DFT results

LAK on r²SCAN geometries predicts that an O atom (bonded to 3 Zn; 3.73 Å from the defect) at interstitial H (charge -1; as a hydroxyl; nearest metals Zn at 2.6 Å, In at 2.6 Å, In at 2.9 Å, In at 2.9 Å and In at 3.0 Å) in In-Ga-Zn oxide (amorphous, 2:1:2 metal atomic ratio) (remark: such values missed their lab check; a learned potential made the glass; it may ionize in a larger cell; metals trap two of the electrons, and in HSE06 such forms are almost never as stable as charge +1) has a quadrupole coupling C_Q of ¹⁷O of 2.94 MHz.
LAK on r²SCAN geometries predicts that an O atom (bonded to 4 In; 3.19 Å from the defect) at interstitial H (charge +1; as a hydroxyl; nearest metals In at 2.6 Å, In at 2.7 Å, In at 2.8 Å, In at 2.9 Å and In at 3.1 Å) in a-In-Zn-O (cation ratio In:Zn = 5:1) (remark: such values missed their lab check; a learned potential made the glass) has a quadrupole coupling C_Q of ¹⁷O of 2.10 MHz.
HSE06 on r²SCAN geometries gives an O atom (of a hydroxyl; neighbours Ga at 2.05 Å (which has 5 O), Zn at 2.15 Å (4 O), In at 2.33 Å (5 O); H at 0.972 Å; 0.97 Å from the defect) at interstitial H (charge +1; as a hydroxyl; nearest metals Ga at 2.4 Å, Zn at 2.6 Å, In at 2.7 Å, Ga at 3.2 Å and Zn at 3.3 Å) in amorphous InGaZnO4 of low density (4.75 g/cm³) (remark: such values missed their lab check; a learned potential made the glass; includes a lasting rearrangement of the glass) a quadrupole coupling C_Q of ¹⁷O of -5.51 MHz and a field-gradient asymmetry η of 0.66.
r2SCAN gives an O atom (bonded to 2 Ga and 1 Zn; 2.98 Å from the defect) at an O vacancy with one H 3.6 Å away (charge -1; as H on metal; the missing O was bonded to 1 Ga and 3 Zn; the metals nearest to the vacant site are Zn at 1.2 Å, Ga at 1.6 Å, Zn at 2.4 Å, Ga at 3.0 Å and Ga at 3.5 Å) in amorphous In-Ga-Zn oxide (In:Ga:Zn = 1:3:2) (remark: such values missed their lab check; a learned potential made the glass; metals trap two of the electrons, and in HSE06 such forms are almost never as stable as charge +1) a quadrupole coupling C_Q of ¹⁷O of 3.91 MHz and a field-gradient asymmetry η of 0.75.
r²SCAN with semicore states gives an O atom (bonded to 4 In at 2.08 to 2.22 Å) in a-In-Zn-O (cation ratio In:Zn = 2:1) (defect-free, melt-quenched sample 6) (remark: such values missed their lab check; a learned potential made the glass) a quadrupole coupling C_Q of ¹⁷O of 1.72 MHz.
HSE06 on r²SCAN geometries predicts that an O atom (bonded to 3 Ga; 3.41 Å from the defect) at interstitial H (charge +1; as a hydroxyl; nearest metals Ga at 2.4 Å, Ga at 2.5 Å, Ga at 2.5 Å, Ga at 2.6 Å and Ga at 3.0 Å) in glassy Ga2O3 (remark: such values missed their lab check; a learned potential made the glass) has a quadrupole coupling C_Q of ¹⁷O of 5.61 MHz.
LAK on r²SCAN geometries predicts that an O atom (bonded to 3 Ga at 1.86 to 1.90 Å) in amorphous Ga-Zn oxide (Ga:Zn = 2:1) (defect-free, quenched sample 8) (remark: such values missed their lab check; a learned potential made the glass) has a quadrupole coupling C_Q of ¹⁷O of 4.96 MHz.
HSE06 on r²SCAN geometries predicts that an O atom (bonded to 3 In and 1 Zn; 2.85 Å from the defect) at an O vacancy (charge +2; the missing O was bonded to 3 In and 1 Zn; nearest metals In at 2.0 Å, Zn at 2.2 Å, In at 2.2 Å, In at 2.9 Å and Zn at 3.1 Å) in In-Ga-Zn oxide (amorphous, 10:1:1 metal atomic ratio) (remark: such values missed their lab check; a learned potential made the glass; includes a lasting rearrangement of the glass) has a quadrupole coupling C_Q of ¹⁷O of 3.24 MHz.
r2SCAN predicts that an O atom (bonded to 1 Ga and 2 Zn; 3.38 Å from the defect) at an O vacancy (charge 0; the missing O was bonded to 3 Ga; nearest metals Ga at 1.4 Å, Ga at 1.7 Å, Ga at 2.4 Å, Zn at 3.4 Å and Zn at 3.7 Å) in amorphous Ga-Zn oxide (Ga:Zn = 1:2) (remark: such values missed their lab check; a learned potential made the glass; includes a lasting rearrangement of the glass) has a quadrupole coupling C_Q of ¹⁷O of 4.88 MHz and a field-gradient asymmetry η of 0.31.
LAK on r²SCAN geometries predicts that an O atom (bonded to 2 In and 1 Ga; 3.25 Å from the defect) at an O vacancy (charge 0; the missing O was bonded to 2 In and 2 Ga; nearest metals Ga at 1.6 Å, In at 2.0 Å, In at 2.2 Å, Ga at 2.2 Å and Zn at 3.5 Å) in amorphous In-Ga-Zn oxide (In:Ga:Zn = 2:3:1) (remark: such values missed their lab check; a learned potential made the glass) has a quadrupole coupling C_Q of ¹⁷O of 3.34 MHz.
LAK on r²SCAN geometries predicts that an O atom (neighbours Ga at 1.82 Å (which has 4 O), Ga at 1.96 Å (3 O), In at 2.10 Å (5 O); 2.35 Å from the defect) at an O vacancy (charge 0; the missing O was bonded to 1 In and 2 Ga; nearest metals Ga at 1.5 Å, In at 1.9 Å, Ga at 2.4 Å, In at 3.2 Å and Ga at 3.6 Å) in a-In-Ga-O (cation ratio In:Ga = 1:2) (remark: such values missed their lab check; a learned potential made the glass) has a quadrupole coupling C_Q of ¹⁷O of 4.48 MHz and a field-gradient asymmetry η of 0.27.
HSE06 on r²SCAN geometries gives an O atom (bonded to 4 Zn; 3.82 Å from the defect) at interstitial H (charge -1; as a hydroxyl; nearest metals Zn at 2.2 Å, Zn at 2.4 Å, Zn at 2.4 Å, Zn at 2.4 Å and Zn at 2.8 Å) in amorphous Ga-Zn oxide (Ga:Zn = 1:5) (remark: such values missed their lab check; a learned potential made the glass; it may ionize in a larger cell; metals trap two of the electrons, and in HSE06 such forms are almost never as stable as charge +1; includes a lasting rearrangement of the glass; the sign means little, as η is near 1) a quadrupole coupling C_Q of ¹⁷O of 1.83 MHz.
LAK on r²SCAN geometries gives an O atom (bonded to 3 Ga; 3.04 Å from the defect) at interstitial H (charge -1; as H on metal; nearest metals Zn at 1.6 Å, Ga at 1.7 Å, Ga at 3.0 Å, Ga at 3.1 Å and Ga at 3.6 Å) in a-Ga-Zn-O (cation ratio Ga:Zn = 5:1) (remark: such values missed their lab check; a learned potential made the glass; usually not the lowest form at this charge) a quadrupole coupling C_Q of ¹⁷O of 5.89 MHz.
r2SCAN predicts that an O atom (bonded to 3 Ga; 2.58 Å from the defect) at an O vacancy holding one H (charge -1; as H on metal; the missing O was bonded to 1 In and 2 Ga; nearest metals Ga at 1.3 Å, Ga at 1.8 Å, In at 2.4 Å, Ga at 3.1 Å and Ga at 3.6 Å) in a-In-Ga-O (cation ratio In:Ga = 1:5) (remark: such values missed their lab check; a learned potential made the glass; the structure isn't a minimum in HSE06; it may ionize in a larger cell; metals trap two of the electrons, and in HSE06 such forms are almost never as stable as charge +1) has a quadrupole coupling C_Q of ¹⁷O of 4.64 MHz and a field-gradient asymmetry η of 0.20.
r2SCAN predicts that an O atom (bonded to 3 In and 1 Ga; to 2 In and 2 Ga without the defect; 3.44 Å from the defect) at interstitial H (charge -1; as H on metal; nearest metals In at 1.8 Å, In at 2.0 Å, Ga at 2.7 Å, In at 3.5 Å and In at 3.6 Å) in amorphous In-Ga oxide (In:Ga = 2:1) (remark: such values missed their lab check; a learned potential made the glass; usually not the lowest form at this charge; includes a lasting rearrangement of the glass) has a quadrupole coupling C_Q of ¹⁷O of -2.37 MHz and a field-gradient asymmetry η of 0.51.
r2SCAN predicts that an O atom (bonded to 2 In, 1 Ga and 1 Zn; 2.82 Å from the defect) at interstitial H (charge -1; as a hydroxyl; nearest metals In at 2.6 Å, In at 2.7 Å, In at 2.8 Å, Zn at 3.2 Å and In at 3.2 Å) in In-Ga-Zn oxide (amorphous, 4:1:1 metal atomic ratio) (remark: such values missed their lab check; a learned potential made the glass; it may ionize in a larger cell; metals trap two of the electrons, and in HSE06 such forms are almost never as stable as charge +1) has a quadrupole coupling C_Q of ¹⁷O of 2.63 MHz and a field-gradient asymmetry η of 0.62.